DFT results

With rev-vdW-DF2, we obtain for the elementary step *Ru(CH₃C(O)CHC(CH₂)O)(acac) → *Ru(acac) + *CH₃C(O)CHC(CH₂)O over Ru(101̄5) (acac: acetylacetonate) (remark: this method puts whole depositions too far uphill) a reaction energy E_rxn, non-interacting separate adsorbates of -0.16 eV.
With r2SCAN+rVV10, we obtain for a parallel bilayer of PtSe2 on HfS2 in AbC CaB stacking (bottom-up stacking notation, uppercase anions, strained into a commensurate 1×1 cell) (remark: not checked against measurements) a stacking energy relative to AbC AbC of 77.94 meV per unit cell, a distance from the top atomic plane of the lower layer to the bottom atomic plane of the upper layer of 3.705 Å and a potential step ΔV (upper minus lower vacuum) of 74.5 mV.
With rev-vdW-DF2, we obtain for surface-bound Mo(CH₃C(O)CHC(CH₂)O) on molybdenum (321) (remark: this method missed its lab check) an energy of formation from Mo(s), CH₄(g), H₂O(g) and H₂(g) of 2.52 eV.
With HSE06 on r2SCAN geometries, we obtain for an O atom (bonded to 3 In and 1 Zn; 2.29 Å from the defect) at interstitial H (charge +1; as a hydroxyl; nearest metals Zn at 2.3 Å, Zn at 2.5 Å, Zn at 2.5 Å, In at 2.6 Å and Ga at 2.7 Å) in amorphous In-Ga-Zn oxide (In:Ga:Zn = 1:1:4) (remark: such values missed their lab check; a learned potential made the glass) a ¹⁷O quadrupolar coupling constant C_Q of -2.33 MHz.
Calculations on the gas-phase reaction LaCp3(NH2Me) → LaCp3 + MeNH2 with r2SCAN-D4//PBE0-D3(BJ) (remark: not checked against measurements) yield a bond dissociation enthalpy, ΔH_298 of 82.6 kJ/mol.
With r2SCAN, we obtain for an In atom (bonded to 6 O at 2.09 to 2.40 Å) in amorphous In-Ga-Zn oxide (In:Ga:Zn = 2:1:1) (defect-free, quenched sample 3) (remark: such values missed their lab check, which had only other elements; a learned potential made the glass) a C_Q(¹¹⁵In) of 245 MHz and a quadrupolar asymmetry parameter ηQ of 0.33.
Calculations on the process H₂O₂ + GeH₂(OH)(SiH₃) → H₂O + GeH(OH)₂(SiH₃) in the aqueous phase (1 M undissociated species in pure water, implicit solvent only) with r2SCAN-D4/SMD//B3LYP-D4 (remark: checked against only a few measurements) yield a ΔG_rxn at 25 °C of -372.1 kJ/mol.
With r2SCAN, we obtain for an In atom (bonded to 5 O; 3.62 Å from the defect) at an O vacancy holding one H (charge -1; as H on metal; the missing O was bonded to 3 In; nearest metals Ga at 1.6 Å, In at 2.1 Å, In at 2.1 Å, In at 2.2 Å and In at 3.9 Å) in amorphous In-Ga-Zn oxide (In:Ga:Zn = 10:1:1) (remark: not checked against measurements; a learned potential made the glass; it may ionize in a larger cell; metals trap two of the electrons, and in HSE06 such forms are almost never as stable as charge +1; without the cell's charged background, about 0.2 eV higher per unit of positive charge; with the core hole its sign may differ) an initial-state In 1s core-level shift (CLS) from the mean In binding energy in the defect-free film of -0.07 eV and an initial-state In 1s core-level shift (CLS) from the same atom's binding energy in the pristine structure of -0.03 eV.
With r2SCAN-D4/SMD//B3LYP-D4 with no outer waters and a literature proton hydration energy, we obtain for the reaction [NbO(C₂H₄NO₂)(OH)₂(H₂O)](aq) ⇌ [NbO(C₂H₄NO₂)(OH)₃]⁻(aq) + H⁺(aq) (ligand, in any protonation state: glycinate) (remark: the same calculation in ωB97M-V/SMD missed its lab check; the method's mean absolute error on like measurements is 4.0 log units) a −log₁₀ Ka (T = 25 °C) of 8.3.
Calculations on the gas-phase ion-pair formation e⁻ + SiMe3F → SiMe3⁺ + F⁻ + e⁻ with B2GP-PLYP-D3(BJ)//ωB97X-D3(BJ) (remark: not checked against measurements) yield a thermodynamic threshold energy at 0 K of 9.63 eV.
Calculations on the aqueous half-reaction [MoF(OH)4(H2O)]⁻ + H⁺ + e⁻ ⇌ [MoF(OH)3(H2O)2]⁻ with ωB97M-V/SMD//B3LYP-D4 with no outer waters (remark: this method missed its lab check; the method's mean absolute error on like measurements is 0.49 V) yield a standard reduction potential vs. SHE of -0.49 V.
Calculations on gaseous ZrF(OH)3 (name: fluorotrihydroxozirconium) with ωB97M-V without VV10//ωB97X-D3(BJ) yield a net dipole moment of 3.05 D.
Calculations on the reaction O-H* + MoF6 → O-MoF5* + HF at a full inhibitor layer of acetylacetone (enol) (bound by Hacac → C5H7O2* + H*; 0.7 per nm²) on amorphous SiO₂ with 4.1 OH per 100 Å² of surface (lateral cell area 1.45 nm², under 10 Pa of gas) with transition-state theory on HSE06-D3(BJ)//r2SCAN+rVV10 (remark: not checked against measurements; one patch of a glass that a learned potential made; the slab has a lower form; with estimated vibrations) yield a log10 of the net rate per site in s⁻¹ at 250 °C, ignoring competing reactions of -1.2, a log10 of the net rate per site in s⁻¹ at 400 °C, ignoring competing reactions of -0.7 and a log10 of the net rate per site in s⁻¹ at 550 °C, ignoring competing reactions of -0.4.
With transition-state theory with Eckart tunneling on PBE0-D3(BJ)//ωB97X-D3(BJ), we obtain for the reaction Al(CH₃)₂Cl(g) + SiH₂Cl₂(g) → Al(SiHCl₂)(CH₃)₂(g) + HCl(g) (remark: not checked against measurements) a log10 rate constant (cm3 molecule-1 s-1, 100 °C, high-P limit) of -34.3, a log10 rate constant (cm3 molecule-1 s-1, 200 °C, high-P limit) of -30.1, a log10 rate constant (cm3 molecule-1 s-1, 300 °C, high-P limit) of -27.3 and a log10 rate constant (cm3 molecule-1 s-1, 400 °C, high-P limit) of -25.3.
With HSE06 on r2SCAN geometries (VASP), we obtain for germanium on an antimony site at an antiphase domain boundary lying on (110) in GaSb (F4̄3m) (charge state -1, relative to its bulk site) (remark: not checked against measurements) a site energy ΔE with a coordination shell of 3 Ga and 1 Sb, 1.2 Å from the central plane of the planar defect of -0.123 eV and an E_seg (3.2 Å from the fault midplane, coordinated by 4 Ga) of 0.024 eV.
Calculations on CHNH on Mo/N-terminated β-Mo₂N(001) with optB88-vdW//rev-vdW-DF2 (remark: the same calculation in rev-vdW-DF2 missed its lab check) yield a formation energy referenced to gas-phase CH₄, NH₃ and H₂ of 0.33 eV.